First-principles data

## reaction Si(CH3)(OC(CH3)(CHC(CH3)(O)))* → acac* + SiCH3* on Pt(111), acac: acetylacetonate
harmonic transition-state theory on optB88-vdW//rev-vdW-DF2 results
remark: the same calculation in rev-vdW-DF2 missed its lab check on barriers
log10 k$_f$(200 °C) in s⁻¹: 3.9
log10 k$_f$(300 °C) in s⁻¹: 5.6
log10 k$_f$(400 °C) in s⁻¹: 6.8
log10 of the reverse rate constant in s⁻¹ at 300 °C, per site at unit coverages: 11.2

## combined attack of HF and H$_3$O⁺ on a SiH$_2$(GeH$_3$)-GeH$_3$ cluster representing SiGe with Si–Ge bond rupture in aqueous medium, microsolvated by 3 additional H2O, c(preassociated etchant) = 1 mol/L, associative path
LC-ωPBE-D3(BJ)/SMD//B3LYP-D4 results
remark: this method missed its lab check
free energy of the pre-reaction complex with respect to the isolated reactants at 25 °C: 25.4 kJ/mol
ΔG for forming the first intermediate, an adduct, from the separate reactants at 25 °C: 119.4 kJ/mol
ΔG of the second intermediate vs. separated reactants (bond broken, new group bound to the center, 25 °C): 153.3 kJ/mol
product-complex free energy at 25 °C, referenced to the free reactants: -29.4 kJ/mol

## Si in Fd-3m, S on Si's site at the 90° Shockley partial, Burgers vector 1/6⟨112⟩, line along ⟨110⟩, glide plane (111), core structure: glide set, with the double-period reconstruction, one defect per 15.4 Å of line
dielectric-dependent r2SCAN hybrid on r2SCAN geometries results
remark: the same calculation in r2SCAN missed its lab check
defect–dislocation interaction energy at E$_F$ = E$_g$/2 above the VBM, attraction counted as positive, charge 0 at the core and +1 in bulk: 1.32 eV

## zircon-type ZrSiO$_4$, H–P defect pair ($\mathrm{H_{i}}$–$\mathrm{P_{Si}}$), charge -1, spin 1/2, about C1 symmetry, nucleus: Si with 4 O at 1.62 to 1.63 Å, 3.01 Å from the atom with the most spin
DD-PBE0 on HSE06 geometries results
remark: this charge is never the stable one
Voronoi spin population of the atom: 0.000 electrons

## a-ZnSnO$_3$, reaction Sn-O + H2 → Sn-H + H-O of one molecule with one Sn-O bond, arithmetic mean across 2 typical bonds
r2SCAN on r2SCAN+rVV10 geometries results
remark: barely checked against measurements; a learned potential made the glass; probably about 0.2 eV too low, to judge by coupled cluster on molecules; the search is unsure in glasses with a metal; reducing the cations instead may be far more favourable; many such bonds gave no path; the molecule may have easier ways to react; at some sites the attacked bond doesn't fully break
E$_{TS}$ (vs. free gas + empty glass): 1.95 eV

## V_O + N near the interface of m-HfO$_2$(001) on amorphous SiO$_2$, m-HfO$_2$ side of interface 1, defect-interface separation 1.5 Å
HSE06 results
remark: one site in one model; a metastable level; the defect moves or rebonds away from this site; includes a wider rearrangement of the stack; this method missed its lab check
thermodynamic transition level ε(+4/+3) referenced to the valence band maximum of monoclinic HfO$_2$: 0.42 eV

## Cl dopant at the O site of amorphous In-Zn-O with cation ratio In:Zn = 1:3
HSE06 results
remark: a learned potential made the glass; not checked against measurements; a lower hop is often missed; one hop doesn't show how mobile it is
spread (standard deviation) across sites of the lowest one-hop diffusion barrier of Cl, charge +1: 0.84 eV

## hydroxylated (101) face of α-cristobalite SiO$_2$ with 4.9 OH nm⁻² present as single silanols, band of the Si-O stretch of OH bonded to Si (mixed with the motion of the slab's own bonds; bend of OH bonded to Si; the higher in wavenumber of 2 such; 6 modes per cell) at the reacting site after the step O-SiMe3* + BCl3 → O-BCl2* + SiMe3Cl (earlier: SiMe3(NMe2) binds at O-H and loses NMe2 as HNMe2), 1.6 nm² surface cell
r2SCAN+rVV10 results
remark: the product may have lower forms
average length of the bonds undergoing the stretching vibration: 1.623 angstrom
k$_∥$ (Cartesian, interatomic, along the bond): 27.6 eV/Å²
weight of the assigned motion in the band: 64 %

## a-SiBCN (8 at.% H, Si$_{28}$B$_{24}$N$_{54}$C$_8$H$_{10}$ supercell), reaction Si-C + CH3OH → Si-OCH3 + H-C of one molecule with one Si-C bond, one 1.82 Å bond picked for low TS energy, with 3 N and 1 C on the attacked Si and 1 B and 2 Si on the leaving C, whose other bonds make 106° and 133° with the reacting bond
PBE0-D3(BJ) on r2SCAN+rVV10 geometries results
remark: the same calculation in r2SCAN+rVV10 missed its lab check on reaction energies; the glass is a bond-switching model; other bonds change too; this glass's gap and easiest reactions may be those of defects; the attacked bond doesn't fully break; counted from a lower form of the glass
energy change on reaction, starting from the free gas and the gas-free glass (negative when favoured): -0.85 eV

## gas-phase dissociative ionization e⁻ + RuCpEt → RuCp + C2H5⁺ + 2 e⁻
CCSD(T)//ωB97X-D3(BJ) results
remark: not checked against measurements; some of this molecule's thresholds have a large triples correction
minimum energy thermochemically required for the reaction at 0 K: 11.39 eV

## adsorbed N atom on the bare (110) surface of niobium, at an adsorbate coverage of 0.81 per square nanometre
r2SCAN+rVV10 results
deformation energy of the surface: 0.59 eV
interaction energy between the distorted adsorbate and distorted surface: -8.32 eV
nonlocal correlation contribution to the adsorption energy (dispersion): -0.13 eV
ΔZPE of adsorption: 0.09 eV
top harmonic vibrational wavenumber of the adsorbate: 660 cm^-1

## amorphous In-Ga-O with In:Ga = 1:1, O atom (bonded to 3 In and 1 Ga; to 2 In and 1 Ga without the defect; 3.30 Å from the defect) at an O vacancy with one H 2.1 Å away (charge -1; as H on metal; the missing O was bonded to 2 In and 1 Ga; the metals nearest to the vacant site are Ga at 1.6 Å, In at 2.0 Å, In at 2.2 Å, In at 3.7 Å and Ga at 3.7 Å)
r²SCAN results
remark: such values missed their lab check; a learned potential made the glass; it may ionize in a larger cell; metals trap two of the electrons, and in HSE06 such forms are almost never as stable as charge +1
NQCC C_Q for ¹⁷O: 4.05 MHz
asymmetry parameter η of the electric field gradient tensor: 0.46

## amorphous Ga-Zn-O with Ga:Zn = 1:1, Zn atom (bonded to 5 O; 3.14 Å from the defect) at interstitial H (charge +1; as a hydroxyl; nearest metals Ga at 2.3 Å, Zn at 2.4 Å, Zn at 2.5 Å, Ga at 2.7 Å and Ga at 2.8 Å)
HSE06 on r2SCAN geometries results
remark: such values missed their lab check; a learned potential made the glass
⁶⁷Zn quadrupolar coupling constant C_Q: 19.2 MHz

## aqueous cleavage of the Si-B bond of SiH2(OH)-BH3⁻ (a cluster model of boron-doped silicon) by HF2⁻ with NH4⁺, with 3 extra waters treated explicitly, 1 mol L⁻¹ preassembled etchant, direct pathway involving no adduct
ωB97M-V/SMD//B3LYP-D4 results
remark: this method missed its lab check; no saddle was found, so a constrained structure stands in for it
electronic energy of the second transition state relative to the separated reactants (Si-F forms and Si-B breaks): -6.1 kJ/mol

## HfO$_2$ on Si(001) with an interfacial SiO$_2$ layer, O atom (bonded to 1 Si at 1.60 Å and 1 Hf at 1.97 Å with an angle of 128°; 2.3 Å from the defect's centre; at the SiO2/HfO2 interface nearest the channel's upper face) at an O vacancy (charge 0; 0.1 Å into the amorphous SiO2 from the SiO2/HfO2 interface nearest the channel's upper face) in a stack
PBEsol ΔSCF on HSE06 geometries results
remark: atoms' shifts narrowly missed their lab check; one small model of the interface; a final state kept from drawing electrons into an empty level
O 1s XPS chemical shift from the mean line inside the amorphous SiO$_2$ on the top face of the channel in the defect-free stack: -1.81 eV
initial-state term of the O 1s binding-energy shift relative to the average line in the amorphous SiO$_2$ on the channel's top face without the defect: -1.09 eV
final-state contribution to the O 1s core-level shift, referenced to the mean line in the defect-free amorphous SiO$_2$ on the channel's upper face: -0.72 eV

## polar Pca2₁ Hf$_{0.5}$Zr$_{0.5}$O$_2$ with cation-site Al and anion-site F fractions of 6.25% and 3.12% respectively, fully relaxed at zero stress, one Hf$_{15}$Zr$_{15}$Al$_2$O$_{62}$F$_2$ special quasirandom structure, uniform switching path that exchanges the polar and spacer layers
r²SCAN results
remark: not checked against measurements
ΔE(reversed − initial), same dopant site occupancy: 24.2 meV per formula unit
ferroelectric polarization P$_s$ along c, half of the total reversal 2P_s: 41.7 μC/cm2

## TiC (titanium(IV) carbide) in Fm$\bar{3}$m, He bound to the Ti vacancy, He coordinated by 5 Ti and 14 C, host C displaced from the lattice sites
RPBE on rescaled r2SCAN geometries results
remark: not checked against measurements; the lone vacancy reconstructs, with host C displaced off the lattice sites
E$_b$ of interstitial He to the vacancy (no ZPE, E$_b$ > 0 for attraction): 2.83 eV
E$_b$(He–vacancy) for interstitial He (positive = bound, incl. r²SCAN ZPE): 2.85 eV

## TiTaN2 in I41/amd, Ag on Ti's site, an ordered alloy
r²SCAN results
remark: not checked against measurements
dissolution energy of Ag with elemental bulk Ag and Ti as reference states: 5.47 eV

## ferroelectric orthorhombic hafnium(IV) oxide, Mg–La defect pair (MgHf–LaHf), charge 0, spin 1/2, about C1 symmetry, nucleus: La with 8 O at 2.19 to 2.99 Å, part of the defect, 4.04 Å from the atom with the most spin
r2SCAN on HSE06 geometries results
remark: the electron may be partly the host's own; the isotropic part lacks core polarization
isotropic hyperfine constant a$_{iso}$ of ¹³⁹La: 0.62 MHz
lanthanum-139 axial hyperfine parameter b (with A∥ = a + 2b): 1.80 MHz

## β-ZrF4(-111), ligand transfer F* + GaCl3 → Cl* + GaFCl2, which hands Cl to a top Zr atom (originally bonded to 6 F), 1.80 nm² cell
RPBE//r2SCAN+rVV10 results
remark: not checked against measurements
adsorption energy of the reactant in the initial state, negative when bound: 0.41 eV
reaction energy at infinite separation of both reactants and products: 0.68 eV
ΔE$_{rxn}$ (separated reactants → adsorbed products, before desorption): 0.64 eV
reaction energy of the product desorption step: 0.04 eV

## MgO in Fm-3m, C on O's site, net spin 1 μB at charge -1 and 0 μB at charge -2
DD-r2SCAN results
remark: from an extrapolated curve; such values missed their lab check
E$_{rel}$ (q = -1, from the q = -2 geometry): 1.20 eV
Huang–Rhys factor in charge state -1, starting from the geometry of charge state -2: 17

## uncoated Cu$_2$O(111) substrate, ordered monolayer of the carboxylic acid C13H10O2 (R-COOH → RCOO* + H*, R = biphenyl-4-yl, H* on a surface anion), 4.84 molecules/nm², 3 per cell
rev-vdW-DF2 results
remark: this kind of calculation missed its lab check; such tilts were far too large; a non-stoichiometric surface may be more stable; not every molecule is bonded to the surface; protons moved, so the layer isn't quite the equation's product; includes a rearrangement of the surface
average chain tilt angle with respect to the surface normal: 17.7 °

## α-aluminum(III) oxide in R$\bar{3}$c, O–Hf defect pair ($\mathrm{O_{i}}$–$\mathrm{Hf_{Al}}$), ground-state structure at each charge state q
HSE06 results
remark: not checked against measurements
hydrostatic strain-induced shift in formation energy for charge state q = +1 at ΔV/V = -1.5%, with E$_F$ at the valence band maximum: 473 meV
hydrostatic strain-induced shift in formation energy for charge state q = +1 at ΔV/V = +1.5%, with E$_F$ at the valence band maximum: -458 meV
change in defect formation energy at -2% biaxial strain in the (001) plane for charge state +1, with the Fermi level at the VBM: 1163 meV
change in defect formation energy at +2% biaxial strain in the (001) plane for charge state +1, with the Fermi level at the VBM: -867 meV
strain-induced shift in formation energy for the lowest-energy defect orientation, uniaxial stress along [100], -1% strain, q = +1, E$_F$ = E$_{VBM}$: 83 meV
strain-induced shift in formation energy for the lowest-energy defect orientation, uniaxial stress along [100], +1% strain, q = +1, E$_F$ = E$_{VBM}$: -289 meV

## wurtzite AlN with Sr on 4.17% of the cation sites and Ti on 4.17% of the cation sites, stress-free, one quasi-random Al44Sr2Ti2N48 cell, uniform polarization reversal through the layered hexagonal structure
r2SCAN+rVV10 results
remark: this method missed its lab check; real films switch at far lower fields
E$_c$,int from the path's maximum slope, forward direction: 29.7 MV/cm
intrinsic coercive field from the maximum slope of the switching path, backward: 30.3 MV/cm